DFT results

With r2SCAN+rVV10 with HSE06 band edges, we obtain for a film of D03 LaMg3 (111) on cubic HfO2 (111) (remark: this method failed a lab check: a barrier's change between two metals on one substrate) a Φ_Bn of 0.94 eV and a Φ_Bp of 4.50 eV.